## BaCaMn4Sb4 (space group Pm), on the lattice of BaCaMn4Bi4
HSE06 results
calculated energy band gap: 0.0 eV

## C2N2O6S2 (space group C2/c)
HSE06+D3(BJ) results
calculated energy band gap: 5.4 eV

## Tl₂PbZn₂S₄ (space group C2/m, No. 12)
SevenNet-l3i5 (machine-learned potential) results
remark: without LO-TO splitting
top zone-centre optical mode: 266 cm⁻¹

## KTlCl₂ (space group R3̄m, No. 166)
SevenNet-0 (machine-learned potential) results
elastic constant C44: 9.54 GPa
ν (Hill average): 0.324
isotropic aggregate V_P: 2.615 km/s
aggregate shear-wave velocity V_S: 1.335 km/s
elastic-constant Debye temperature T_D: 138.0 K

## yellow HgI₂ (space group Cmc2₁, No. 36)
LDA results
calculated energy band gap: 1.8 eV
experiment: band gap = 2.39 eV (β)

## Ge₄S₂SeTe (space group P4/mmm, No. 123)
SevenNet-0 (machine-learned potential) results
cell volume per atom: 23 Å³/atom

## Mg₃La₃Pt₂Pd (space group P6̄2m, No. 189), +1% equibiaxial strain in (0001), other strain components zero
MS1 results
density of electronic states g(E) within roughly 0.2 eV on either side of the Fermi level: 0.723 states/eV per atom
E(ε) − E(0): 2.070 meV/atom
avg. in-plane stress (+ = tension): 1.401 GPa

## ZrVSe₄ (space group P2/m, No. 10)
r²SCAN+rVV10 results
formation energy per atom: -1.2 eV/atom

## AgInSb (space group I4mm, No. 107)
r²SCAN results
calculated energy band gap: 0.0 eV

## PtNO₂F₆ (space group Cmmm, No. 65), external pressure of 2 GPa
HSE06+D3(BJ) results
largest local spin magnetic moment μ_spin: 0.567 Bohr magnetons

## BaNa2GeSSe3 (space group Cm)
PBEsol results
hole effective mass m_h* harmonically averaged over directions: 0.954 m_0

## AgCu (space group R3̄m, No. 166)
MACE-MPA-0 (machine-learned potential) results
formation energy per atom: 0.1 eV/atom

## Li₂Ge₂Se₃ (space group C2/m, No. 12)
PBEsol results
remark: doubtful
lattice parameter a: 13.24 Å
angle β between the conventional lattice vectors a and c: 115.8 °

## HgCd2Te3 (space group Imm2)
MN15 results
calculated direct gap E_g,dir: 1.639 eV

## Nb₂V₂B₃ (space group C2/m, No. 12)
MACE-MPA-0 (machine-learned potential) results
bulk elastic modulus: 198 GPa

## ScGa₃C₃ (space group P6₃/mmc, No. 194)
HSE06 results
CBM effective mass: 0.46 m_0

## NbTa₄PtAl₂ (space group Pm, No. 6)
PET-OMAD-S (machine-learned potential) results
G_H: 80.70 GPa
E_Hill: 210.5 GPa
ν (Hill average): 0.304
isotropic aggregate V_P: 4.638 km/s
aggregate shear-wave velocity V_S: 2.462 km/s
elastic-constant Debye temperature T_D: 321.0 K

## HfPdMnGa (space group F4̄3m, No. 216)
HSE06 results
cell volume per atom: 15 Å³/atom

## Hf₂TaSe₃Te₃ (space group P3m1, No. 156)
TM results
density of electronic states g(E) within roughly 0.2 eV on either side of the Fermi level: 0.416 states/eV per atom

## BiSb5Te9 (space group P3m1)
PET-OMAD-S+D3(BJ) (machine-learned potential) results
bulk elastic modulus: 47 GPa

## stannite-type Cu₂ZnSiTe₄, ε_biax = -3% in the (110) plane
PBEsol results
calculated energy band gap: 0.0 eV
experiment: unstrained Cu2ZnSiTe4 (tetragonal, I-42m): band gap = 1.47 eV

## Y₃Ru₂Al (space group P4/mmm, No. 123), fixed Y₃Ru₂In cell
PBEsol results
density of electronic states g(E) within roughly 0.2 eV on either side of the Fermi level: 0.559 states/eV per atom
G_H: 39.35 GPa
E_Hill: 101.4 GPa
elastic constant C11: 161.7 GPa
elastic constant C12: 45.63 GPa
elastic constant C13: 56.61 GPa

## Cu₅Pt₃ (space group P4/mmm, No. 123)
SevenNet-l3i5 (machine-learned potential) results
G_H: 57.13 GPa
E_Hill: 154.3 GPa
elastic constant C11: 271.1 GPa
elastic constant C12: 102.7 GPa
elastic constant C13: 152.4 GPa
elastic constant C33: 195.6 GPa

## Ga₂Al₂AsSb₃ (space group Fmm2, No. 42), ordered, space group Aem2
HSE06 results
density: 4.791 g/cm³
mean nearest-neighbour distance: 2.550 Å
lattice parameter a: 8.536 Å
lattice parameter b: 8.540 Å
c-axis length: 12.05 Å